DFT results

Q: What does r2SCAN on HSE06 geometries give for the point defect Pt_{Ga} in zinc-blende GaAs [F-43m, cubic] (charge +1, spin 1, about Cs symmetry, nucleus: As with 4 Ga at 2.45 to 2.46 Å, 6.2 Å from the atom with the most spin, mean of 2 alike, the lower in isotropic coupling's size of 2 such) (remark: the ground state is unsure; sensitive to the k-mesh; the isotropic part lacks core polarization; in a test radical the isotropic part was over 25% off the all-electron value)?
A: The Fermi contact hyperfine constant of ⁷⁵As is 14.9 MHz and the axial hyperfine interaction parameter b for ⁷⁵As (where A∥ = a + 2b) is 7.60 MHz.

Task: estimate the r2SCAN ΔSCF on r2SCAN+rVV10 geometries result for an N atom (in C12H29N3Ta; bonded to 2 C and Ta, and to Hf of the surface) of the adsorbed product of the step O-H* + Ta(NtBu)(NEt2)3 → O-Ta(NtBu)(NEt2)2* + HNEt2 on hydroxyl-covered monoclinic HfO2(-111) with OH densities of 2.3 nm⁻² (terminal) and 2.3 nm⁻² (bridging) (at a coverage of 0.76/nm²) (remark: not checked against measurements; the product may have lower forms).
Answer: N 1s CLS vs. N bonded to 2 C and Ta in the free Ta(NtBu)(NEt2)3 molecule 0.13 eV, initial-state part of the N 1s shift (relative to N bonded to 2 C and Ta in gaseous Ta(NtBu)(NEt2)3) 1.15 eV and final-state (screening) part of the N 1s shift (relative to N bonded to 2 C and Ta in gaseous Ta(NtBu)(NEt2)3) -1.02 eV

Q: What does DFT-r2SCAN give for (10-14) cleavage of Al2O3 [R-3c, rhombohedral] (corundum-type structure, a cut that shares one atomic plane's atoms between the two sides, with O outermost on both sides) (remark: this cut was chosen for its relaxed work, and a flat one may break fewer bonds)?
A: The maximum local magnetic moment at large rigid separation is 0.29 μ_B.

Task: estimate the harmonic transition-state theory on rev-vdW-DF2 result for the reaction CH3C(CH3)N* → CH3C(CH2)N* + H* on Al/Cu-terminated η2-CuAl(001) (axes b < c < a) (remark: this method missed its lab check on barriers).
Answer: log₁₀ of the forward rate constant kf (s⁻¹) at 200 °C 1.7, log₁₀ of the forward rate constant kf (s⁻¹) at 300 °C 3.5, log₁₀ of the forward rate constant kf (s⁻¹) at 400 °C 4.7 and log10(k_rev/s⁻¹) at 300 °C, per site at unit coverages 3.6

Q: What does DFT-r2SCAN give for near-interfacial V_O in an amorphous La2O3/HfO2 bilayer, both layers amorphous (site in the amorphous La2O3 film, 1.5 Å off interface 2, bonds to 1 hafnium and 2 lanthanum) (remark: one site in one model; the glass itself may hold the carrier; the same calculation in HSE06 missed its lab check)?
A: The (+1/0) charge transition level above the VBM of amorphous La2O3 is 3.38 eV.

Task: estimate the harmonic transition-state theory on RPBE//rev-vdW-DF2 result for the reaction AlH3(N(CH3)3)* → AlH2(N(CH3)3)* + H* on Mo(110) precovered with 2.9 (CH3)3CN per nm² (1.75 nm² cell) (remark: may be too fast, as any rise to the separated fragments isn't counted).
Answer: base-10 logarithm of the reaction probability per incident gas molecule at 300 °C, if not blocked by the layer -1.1

Q: What does RPBE//rev-vdW-DF2 give for OCFO* → CO2* + F* on Cu(111)?
A: The reaction barrier measured from the adsorbed reactant is 0.51 eV.

Q: What does DFT-r2SCAN give for the H_{i}-F_{O} complex in ordered Hf0.5Zr0.5O2 [Pc, monoclinic] (O site, CN = 1 Hf + 2 Zr, ⟨d⟩ = 2.11 Å, M = 0 μB (q = +2) and 1 μB (q = +1)) (remark: one charge is never the lowest (negative U); the pair isn't bound at some charges)?
A: The generalised configuration coordinate offset ΔQ between the +2 and +1 charge states is 1.69 amu^½ Å and the max. atomic displacement, +2/+1 is 0.17 Å.

Task: estimate the HISS result for the point defect Re_{Al} in wurtzite AlN [P63mc, hexagonal] (net spin moment: 4 μB for charge 0, 5 μB for charge -1, metastable defect configuration for charge 0) (remark: such values missed their lab check).
Answer: vertical PL energy, conduction band electron captured by the defect at q = 0 1.20 eV, optical ionization energy (vertical) for electron detrapping from charge -1 3.14 eV, vertical emission energy for radiative capture of a hole by the defect in charge state -1 3.48 eV and vertical photoionisation energy for hole release from charge state 0 5.42 eV

Q: What does HSE06 on r2SCAN geometries give for an O atom (bonded to 1 In and 3 Zn; 3.45 Å from the defect) at an O vacancy (charge +2; the missing O was bonded to 3 Zn; nearest metals Zn at 2.1 Å, Zn at 2.2 Å, Zn at 2.8 Å, Zn at 2.8 Å and Zn at 3.2 Å) in amorphous In-Zn mixed oxide with a molar In-to-Zn ratio of 1:2 (remark: such values missed their lab check; a learned potential made the glass; the sign means little, as η is near 1)?
A: The C_Q (e²qQ/h) of ¹⁷O is -1.56 MHz.

Q: What does transition-state theory on HSE06-D3(BJ)//r2SCAN+rVV10 with a ωB97M-V cluster correction give for the reaction O-SiH3* + HCOOH → O-SiH2(O2CH)* + H2 (co-reactant's ligand exchange; following O-H* + SiH3(NiPr2) → O-SiH3* + HNiPr2; the grafted Si is bonded to one O of the surface) on (101)-oriented alpha-cristobalite SiO2 with a silanol number of 4.9 OH/nm2 (all single silanols) (calculated in a cell of 1.63 square nanometers) (remark: r2SCAN+rVV10 missed its lab check on barriers)?
A: The log10 of the number of barrier crossings per second per free site from the gas at 1 Torr and 100 °C is -9.5, the log10 of the number of barrier crossings per second per free site from the gas at 1 Torr and 200 °C is -7.5, the log10 of the number of barrier crossings per second per free site from the gas at 1 Torr and 300 °C is -6.2, the log10 of the number of barrier crossings per second per free site from the gas at 1 Torr and 400 °C is -5.2, the lg(k/s⁻¹) for passage over the barrier from the adsorbed state at 100 °C is -7.5 and the lg(k/s⁻¹) for passage over the barrier from the adsorbed state at 200 °C is -3.6.

Q: What does HSE06 on r2SCAN+rVV10 geometries give for Al- and W-codoped o-HfO2 (Pca2₁), Al at 6.25% and W at 3.12% of the cation sublattice (no applied stress, one quasirandom Hf29Al2WO64 supercell, single-domain homogeneous reversal, Pbcm-mediated, O crossing from one side of the cation planes to the other) (remark: not checked against measurements)?
A: The transition-state energy for polarization switching, relative to the initial polar state is 195.6 meV per formula unit.

Task: estimate the optB88-vdW//rev-vdW-DF2 result for the reaction SiH3N(CH3)2* → SiH2N(CH3)2* + H* on Si-terminated CoSi2(111) precovered with 2.7 Me-amd per nm² (1.49 nm² cell, Me-amd: N,N'-dimethylacetamidinate) (remark: the same calculation in rev-vdW-DF2 missed its lab check on clean surfaces' barriers; an adsorbed state may be short-lived; the layer has a lower arrangement that the search missed).
Answer: reaction barrier measured from the adsorbed reactant 0.79 eV

Q: What does DD-PBE0 on HSE06 geometries give for Hf on In's site next to Zn on In's site in bixbyite In2O3 [Ia-3] (charge +1, spin 1/2, on the In site with 6 O at a mean 2.19 Å and the In site with 6 O at a mean 2.19 Å, about C1 symmetry, nucleus: In with 6 O at 2.16 to 2.24 Å, 2.24 Å from the atom with the most spin) (remark: a lower, rearranged state exists)?
A: The ¹¹⁵In nuclear quadrupole coupling constant is 156 MHz and the integrated spin magnetization in the atom's Voronoi volume is -0.004 electrons.

Task: estimate the PBE0-D3(BJ)//ωB97X-D3(BJ) result for the gas-phase ligand exchange Mo(CH2CHCH2)Cp(CO)2 + Al(CH3)3 → Mo(CH3)Cp(CO)2 + Al(CH2CHCH2)(CH3)2 (remark: not checked against measurements).
Answer: ΔrH(298 K) 158.2 kJ/mol

Task: estimate the DD-r2SCAN result for the Zn_{Ga}-Ga_{Zn} complex in InGaZnO4 [P2/m, monoclinic] (cation-ordered cell, M = 1 μB at charge +1, M = 0 μB at charge 0, metastable structure in charge state 0) (remark: such values missed their lab check).
Answer: E_rel (q = +1, from the q = 0 geometry) 0.84 eV, Huang–Rhys factor in charge state +1, starting from the geometry of charge state 0 26, effective vibrational energy ħΩ of the charge +1 state along the +1/0 configuration coordinate 26 meV, E_rel (q = 0, from the q = +1 geometry) 1.23 eV, Huang–Rhys factor in charge state 0, starting from the geometry of charge state +1 35 and effective vibrational energy ħΩ of the charge 0 state along the +1/0 configuration coordinate 31 meV